Computed values

- IrMnPt2 in #123, neutral Mn antisite on the Pt site, 32-atom supercell, referenced to the pure elements: DFT-PBEsol formation energy -0.1 eV
- AlGaInP3 in #9, neutral P antisite on the Al site, 36-atom supercell, referenced to the pure elements: MACE-MPA-0+D3(BJ) (machine-learned potential) formation energy 2.4 eV
- CGe4Si7 in #146, neutral Si-site vacancy (site 2 of 5), 24-atom supercell, referenced to the pure elements: rev-vdW-DF2 (remark: doubtful: it includes the strain energy of another functional's geometry) formation energy 1.4 eV
- Cu2Mg3Rh in #164, neutral Mg antisite on the Cu site, 36-atom supercell, referenced to the pure elements: hybrid DFT (HSE06) (remark: doubtful: it includes the strain energy of another functional's geometry) formation energy 0.5 eV
- TaNb2Mn3 in P4/mmm, neutral Nb-on-Ta antisite, 24-atom cell, from the pure elements: PET-OMat-S (machine-learned potential) formation energy 0.3 eV
- La2Y3LuO9 in P3m1, neutral Lu-on-Y antisite (site 2 of 3), 45-atom cell, from the pure elements: DFT (r2SCAN) formation energy 0.2 eV
- Pd7Pt2 in #162, neutral Pt-site vacancy, Pd-rich case, periodic cell with 27 atoms: hybrid DFT (HSE06) (remark: doubtful: it includes the strain energy of another functional's geometry) formation energy 1.3 eV
- Ca2Ge4Pd3Rh in #115, neutral interstitial Rh, 40-atom supercell, referenced to the pure elements: hybrid DFT (HSE06) (remark: doubtful: it includes the strain energy of another functional's geometry) formation energy 0.8 eV
- CsKSnZn in #40, neutral Zn-site vacancy, 32-atom supercell, referenced to the pure elements: DFT (r2SCAN) formation energy 0.9 eV
- Al3CuNi4 in #123, neutral Cu-site vacancy, 32-atom supercell, referenced to the pure elements: DFT (r2SCAN) formation energy 1.3 eV
- As2Cr in #34, neutral Cr antisite on the As site, As-rich case, periodic cell with 36 atoms: SCAN+rVV10 (remark: doubtful: it includes the strain energy of another functional's geometry) formation energy 4.1 eV
- AsAuCa in #157, neutral As-site vacancy (next to 3 Au and 6 Ca), 27-atom supercell, referenced to the pure elements: PBEsol+D3(BJ) (remark: doubtful: it includes the strain energy of another functional's geometry) formation energy 3.1 eV